Computed values

r2SCAN+rVV10 predicts that GeHg6Se in P3m1 has a share of sunlight that a flat surface absorbs of 46 %, a plasmonic quality −ε1/ε2 at 633 nm of 0.11 and a reflectance at 633 nm of 49 %.
r2SCAN predicts that Al2CaZn in Cmcm has a share of sunlight that a flat surface absorbs of 38 %, a plasmonic quality −ε1/ε2 at 532 nm of 0.14, a reflectance at 532 nm of 63 %, a transmittance of daylight through a film 10 nm thick of 13 % and a contrast of the reflectance between polarisations at 532 nm of 3 points.
r2SCAN+rVV10 gives Bi8CuPt3 in R-3 a share of sunlight that a flat surface absorbs of 34 %.
r2SCAN+rVV10 predicts that CTa2Te2 in P-3m1 has a share of sunlight that a flat surface absorbs of 52 %, a plasmonic quality −ε1/ε2 at 633 nm of 0.00 and a reflectance at 633 nm of 48 %.
r2SCAN gives CaInTl in P63mc a share of sunlight that a flat surface absorbs of 38 %, a plasmonic quality −ε1/ε2 at 300 nm of 1.02, a reflectance at 300 nm of 63 %, a transmittance of daylight through a film 10 nm thick of 11 % and a contrast of the reflectance between polarisations at 300 nm of 17 points.
r2SCAN predicts that Li4Si4Y3 in Immm has a share of sunlight that a flat surface absorbs of 53 %, a plasmonic quality −ε1/ε2 at 300 nm of 0.00, a reflectance at 300 nm of 42 %, a transmittance of daylight through a film 10 nm thick of 27 % and a contrast of the reflectance between polarisations at 300 nm of 13 points.
r2SCAN predicts that AlBeRe3Si4 in I4mm (wavelength: 633, thickness: 10) has a share of sunlight that a flat surface absorbs of 58 %, a transmittance of daylight through a film 10 nm thick of 36 %, a width of the hyperbolic range of photon energy of 0.00 eV and a contrast of the reflectance between polarisations at 633 nm of 7 points.
r2SCAN gives CaPd3B in Pm-3m a share of sunlight that a flat surface absorbs of 44 %, a plasmonic quality −ε1/ε2 at 633 nm of 0.03, a reflectance at 633 nm of 60 %, a transmittance of daylight through a film 10 nm thick of 23 % and a contrast of the reflectance between polarisations at 633 nm of 0 points.
r2SCAN gives As2BaCu6 in P4/mmm a share of sunlight that a flat surface absorbs of 48 %, a plasmonic quality −ε1/ε2 at 555 nm of 0.01, a reflectance at 555 nm of 48 %, a transmittance of daylight through a film 10 nm thick of 35 %, a contrast of the reflectance between polarisations at 555 nm of 18 points and a ratio of the second-greatest to the greatest of the three principal plasma energies of 1.
r2SCAN predicts that Y2TlGe2 in P4/mbm has a share of sunlight that a flat surface absorbs of 43 %, a plasmonic quality −ε1/ε2 at 633 nm of 0.03, a reflectance at 633 nm of 55 % and a share of daylight that a film 10 nm thick passes of 22 %.
r2SCAN predicts that Al2GaGeNi2 in P-4m2 has a share of sunlight that a flat surface absorbs of 30 %, a plasmonic quality −ε1/ε2 at 633 nm of 0.58, a reflectance at 633 nm of 48 % and a transmittance of daylight through a film 10 nm thick of 48 %.
r2SCAN gives BNaPt in Pbam a share of sunlight that a flat surface absorbs of 59 %, a plasmonic quality −ε1/ε2 at 633 nm of 0.00, a reflectance at 633 nm of 12 % and a transmittance of daylight through a film 10 nm thick of 79 %.
r2SCAN+rVV10 gives CaCuMg in Pnma a share of sunlight that a flat surface absorbs of 23 %, a plasmonic quality −ε1/ε2 at 633 nm of 1.67, a reflectance at 633 nm of 80 %, a transmittance of daylight through a film 10 nm thick of 38 %, a contrast of the reflectance between polarisations at 633 nm of 2 points and a mean ε2 of the transitions between bands from 800 to 2500 nm of 39.9.
r2SCAN predicts that AgO3Tc in Pm-3m has a share of sunlight that a flat surface absorbs of 52 % and a share of daylight that a film 20 nm thick passes of 38 %.
r2SCAN+rVV10 gives CaSb2Zn in I4/mmm a share of sunlight that a flat surface absorbs of 50 % and a plasmonic quality −ε1/ε2 at 300 nm of 0.34.
r2SCAN+rVV10 predicts that Al5Pt3Zn in I-4m2 has a share of sunlight that a flat surface absorbs of 19 %.
r2SCAN gives BFeNb in P-62m a share of sunlight that a flat surface absorbs of 43 %, a plasmonic quality −ε1/ε2 at 633 nm of 0.00 and a reflectance at 633 nm of 54 %.
r2SCAN gives Mg2AuAl3 in P63/mmc a share of sunlight that a flat surface absorbs of 27 %, a plasmonic quality −ε1/ε2 at 300 nm of 1.68, a reflectance at 300 nm of 75 %, a transmittance of daylight through a film 10 nm thick of 13 %, a contrast of the reflectance between polarisations at 300 nm of 0 points and a ratio of the second-greatest to the greatest of the three principal plasma energies of 1.
r2SCAN gives CInNb2 MAX phase a share of sunlight that a flat surface absorbs of 48 %, a plasmonic quality −ε1/ε2 at 633 nm of 0.00, a reflectance at 633 nm of 46 %, a transmittance of daylight through a film 10 nm thick of 24 %, a contrast of the reflectance between polarisations at 633 nm of 4 points and a mean ε2 of the transitions between bands from 800 to 2500 nm of 25.0.
r2SCAN+rVV10 predicts that Lu5N5Zn2 in I4/mmm has a share of sunlight that a flat surface absorbs of 60 %, a plasmonic quality −ε1/ε2 at 633 nm of 0.00, a reflectance at 633 nm of 26 % and a contrast of the reflectance between polarisations at 633 nm of 0 points.
r2SCAN gives GaPtZn in F-43m a share of sunlight that a flat surface absorbs of 21 %, a plasmonic quality −ε1/ε2 at 633 nm of 2.41, a reflectance at 633 nm of 86 %, a transmittance of daylight through a film 10 nm thick of 39 %, a contrast of the reflectance between polarisations at 633 nm of 0 points and a mean ε2 of the transitions between bands from 800 to 2500 nm of 25.6.
r2SCAN+rVV10 gives BiCaPt in Pnma a share of sunlight that a flat surface absorbs of 51 % and a mean absorption of a small sphere in water from 400 to 700 nm of 15.1 μm² per μm³.
r2SCAN predicts that BaPdGe in P213 has a share of sunlight that a flat surface absorbs of 50 %, a plasmonic quality −ε1/ε2 at 633 nm of 0.00, a reflectance at 633 nm of 48 %, a transmittance of daylight through a film 10 nm thick of 26 %, a contrast of the reflectance between polarisations at 633 nm of 0 points and a mean ε2 of the transitions between bands from 800 to 2500 nm of 26.3.
r2SCAN predicts that BiCdNa2 in Fm-3m has a share of sunlight that a flat surface absorbs of 38 %, a plasmonic quality −ε1/ε2 at 300 nm of 0.12, a reflectance at 300 nm of 33 %, a transmittance of daylight through a film 10 nm thick of 29 %, a contrast of the reflectance between polarisations at 300 nm of 0 points and a ratio of the second-greatest to the greatest of the three principal plasma energies of 1.